First-principles data

Formula	Case	Theory	Remark	Result
a-HfO2 slab with 6.7 surface OH per nm²	reaction O-H* + HfI4 → O-HfI3* + HI at a full inhibitor layer of butanethiol (bound by BuSH + OH* → C4H9S* + H2O; 3.3 per nm²), cell footprint 1.19 nm²	r²SCAN+rVV10	not checked against measurements; one patch of a glass that a learned potential made	transition-state energy relative to the separated reactants 0.25 eV; barrier height measured from the adsorbed state 1.48 eV; TS energy on the inhibited surface relative to that on the uninhibited surface, each at its best site 2.39 eV; energy change of reaction from isolated reactants to adsorbed products 0.06 eV; overall reaction energy, separated reactants to separated products 0.24 eV
a-Si3N4 with an areal density of 4.3 per nm² for NH2 and 4.3 per nm² for NH	reaction N-H* + Ru(EtCp)2 → N-Ru(EtCp)* + EtCpH (Ru(EtCp)2 = bis(ethylcyclopentadienyl)ruthenium) at a full inhibitor layer of acetylacetone (enol) (bound by Hacac + NH2* → C5H7O2* + NH3; 3.4 per nm²), cell footprint 1.16 nm²	ωB97M-V//r²SCAN+rVV10	not checked against measurements; from a constrained structure, not a true saddle; its edge-sharing tetrahedra may be unusually reactive; one patch of a glass that a learned potential made; the slab has a lower form	transition-state energy relative to the separated reactants 5.92 eV; barrier height measured from the adsorbed state 6.81 eV; TS energy on the inhibited surface relative to that on the uninhibited surface, each at its best site 3.93 eV
bare (0001) face of ruthenium	reaction Ru(tmm)(CO)3 → C7H5O3Ru* + H* (by C-H scission; Ru(tmm)(CO)3 = tricarbonyl(trimethylenemethane)ruthenium) at a full inhibitor layer of HCOOH (bound by HCOOH → CHO2* + ½ H2; 7.6 per nm²), less one molecule per cell,, cell footprint 1.57 nm²	r²SCAN+rVV10	not checked against measurements; an unconfirmed saddle; the inhibitors move aside, over an unknown barrier	transition-state energy relative to the separated reactants 0.97 eV; barrier height measured from the adsorbed state 1.80 eV; TS energy on the inhibited surface relative to that on the uninhibited surface, each at its best site 4.60 eV
non-crystalline SiO2	reaction Si-O + H2S → Si-SH + H-O of one molecule with one Si-O bond, a single 1.64 Å bond, picked for its low product energy, between the attacked Si (bound to 4 O) and the leaving O (bound to 2 Si, bond angle 128°)	rev-vdW-DF2 on r²SCAN+rVV10 geometries	barely checked against measurements; a learned potential made the glass; probably about 0.2 eV too low, to judge by coupled cluster on molecules	energy of the activated complex relative to the free gas and the bare glass 0.98 eV; Ea (from the molecule's lowest state next to the bond) 1.28 eV